| Crystal | Space group | Case | Theory | Remark | Result |
|---|---|---|---|---|---|
| chernovite (YAsO4) | - | - | LDA | - | calculated band-gap energy 3.99 eV |
| A15 Cr3Si | - | neutral Vac_Si center, 32-site supercell, μ_Si at the Si-rich limit | PET-MAD-S 1.6 (machine-learned potential) | - | E_f 4.34 eV |
| ordered Cd0.5Zn0.5S | R3m, #160 | - | HSE06@PBE | - | calculated minimum direct band gap 2.235 eV |
| PbSi5 | P3m1 | - | LDA | doubtful: it includes the strain energy of another functional's geometry | formation energy 0.23 eV/atom |
| NiCoFe2 | Imm2, #44 | (100) surface, t_film = 6.2 Å | LDA | - | work function φ 4.24 eV |
| CuAgS | Cmcm, #63 | - | PBE | doubtful: it includes the strain energy of another functional's geometry | formation energy -0.09 eV/atom |
| Bi3SbTe6 | Pm, #6 | two-dimensional structure, 1-layer | r²SCAN+rVV10 | doubtful | electron affinity χ 4.34 eV |
| WMoSe3Te | P3m1 | neutral Se vacancy (site 2 of 3), 24-atom cell, from the pure elements | MACE-MPA-0 (machine-learned potential) | doubtful: it includes the strain energy of another functional's geometry | E_f 2.43 eV |
| MoSTe | P-3m1, #164 | two-dimensional structure, 5 monolayers | optB86b-vdW | doubtful | electron affinity χ 3.73 eV |
| ordered In0.8Ga0.2P0.8As0.2 | Cm, #8 | neutral Vac_In center (site 1 of 4), 30-site supercell | PBE | - | avg. 1NN radial relaxation around the defect (+ outward, − inward) -0.283 Å; maximum host-atom displacement 0.444 Å |
| Sc4InN5 | C2/m | C substituting for N (next to 1 In and 5 Sc), 1 in 15 | PBE | - | calculated largest eigenvalue gap in the neighborhood of the Fermi level 0.577 eV; calculated energy of the lowest unoccupied state relative to the highest occupied state 0.000 eV |
| YNaOS | P3m1 | (11-20) surface, 8.5 Å film | PBEsol | - | calculated band-gap energy 2.80 eV |
| MgMn3F8 | Immm | neutral O interstitial, 24-atom cell, from the pure elements | r2SCAN | doubtful: it includes the strain energy of another functional's geometry | E_f 1.15 eV |
| NbN | - | (10-10) slab, ~10 Å thick | r2SCAN | - | electronic DOS in a window of about ±0.2 eV centered on the Fermi energy 0.415 states/eV per atom |
| HfTi2CN2 | Imm2, #44 | Pb_Ti center (site 2 of 2), on 1 of 10 sublattice sites | r2SCAN | - | ΔE_sub 8.33 eV |
| ordered TlBr0.25Cl0.75 | Pm-3m, #221 | - | PW91 | - | alloy formation enthalpy from the Fm-3m parent compounds TlBr and TlCl 6.380 meV atom⁻¹ |